First-principles data

formula, symmetry, system, functional, remark, result
Be1 Te4 Zn3, "I-42m, no. 121", temperature: 300, Boltzmann equation in r2SCAN+rVV10, -, "average lattice thermal conductivity at 300 K from the Boltzmann transport equation with r2SCAN 15.83 W m⁻¹ K⁻¹; 300 K lattice thermal conductivity (LTC) in the lowest-κ direction from r2SCAN Boltzmann transport calculations 15.19 W m⁻¹ K⁻¹; highest-to-lowest directional ratio of lattice thermal conductivity κ_l at 300 K obtained by solving the BTE with r2SCAN force constants 1.06; mean fractional phonon linewidth at T = 300 K from r²SCAN Boltzmann transport calculations 0.68 %; Wigner coherence term as a fraction of the total lattice thermal conductivity at 300 K (r2SCAN, Boltzmann transport) 0.56 %"
MgGeP2, I-42d, pair: Ge Mg, a learned potential, -, "lowest energy to swap two atoms with a machine-learned force field (MLFF-optimized cells, not reoptimized by DFT) 1.70 eV; machine-learned potential energy difference, lowest competing ordering minus the given structure, in cells relaxed by that potential and not by DFT (smallest cells, or any size if clearly below that structure) 51 meV atom⁻¹"
iron arsenic sulfide, "P21/c, no. 14", -, r²SCAN, -, formation energy -0.36 eV atom⁻¹
Hg2 S1 Se1, "P3221, no. 154", -, r²SCAN, -, shear modulus of elasticity 11 GPa; Young's modulus 26 GPa
Be2 Mg1 Se3, "Cmc21, no. 36", -, HSE, -, magnetic moment per atom 0.00 μB per atom
Mo1 Nb2 Ti3, "P21/m, no. 11", -, r²SCAN, -, formation energy -0.03 eV atom⁻¹
tin monosulfide, "Pnma, no. 62", -, r2SCAN+rVV10, -, "lattice contribution to the thermal conductivity at 300 K, maximized over direction (Boltzmann equation, r2SCAN functional) 4.19 W m⁻¹ K⁻¹"
C2 Fe1 Mg1, "Amm2, no. 38", "gap: HSE06, wavelength: 193, period: 100, width: 30, height: 150", "PBEsol, with independent particles", -, "n (film, λ = 193 nm) 1.71; film extinction coefficient at 193 nm 1.27"
In4 Ni1 Pr1, "Cmcm, no. 63", -, r²SCAN, -, "ρ(300 K) for 8 nm × 8 nm wire (r2SCAN, SOC-corrected where applicable) 36.2 μΩ cm; Drude relaxation time at 300 K 11.2 fs; ρ_ph(77 K) from Ziman's formula (r2SCAN, with any SOC correction) 5.25 μΩ cm; r2SCAN plasma frequency 4.13 eV; temperature coefficient of the phonon-limited resistivity at 300 K (r2SCAN, with any spin-orbit correction) 0.345 % per K; maximum-to-minimum directional resistivity ratio from r2SCAN with any spin-orbit coupling correction 2.28"
Ho3 N2 Se1, "P63/mmc, no. 194", -, r²SCAN, -, "product λ⟨ω²⟩ of EPC constant and mean square phonon frequency in r2SCAN, with any SOC correction 274 meV²; logarithmic moment ω_log of the Eliashberg spectral function at the r2SCAN level, after any spin-orbit correction 24.4 meV"
H2 In1 Sm2, "I4/mmm, no. 139", -, HSE06+D3, -, average volume per atom 17.7 Å3/atom
Ca2AgTaO6, P21/m, (001) surface, r²SCAN, may be polar, surface energy 1.04 J m-2